Computed values

HSE06 (partly with r2SCAN force constants) + T-matrix and Boltzmann transport predicts that silicon-site cobalt in 4H-silicon carbide (4H, hexagonal silicon site, +1 charge state, defect density 1e20 cm⁻³, electron-phonon scattering neglected, isotropic average) (remark: the same calculation in r2SCAN missed its lab check on dopants that give free carriers; the defect's scattering is probably a little low; from a small supercell, whose images affect the defect strongly) has a 300 K lattice thermal conductivity with phonon MFPs boundary-limited to 20 nm of 25.8 W/(m·K), a 300 K lattice thermal conductivity with phonon MFPs boundary-limited to 100 nm of 56.9 W/(m·K) and a 300 K lattice thermal conductivity with phonon MFPs boundary-limited to 1000 nm of 116 W/(m·K).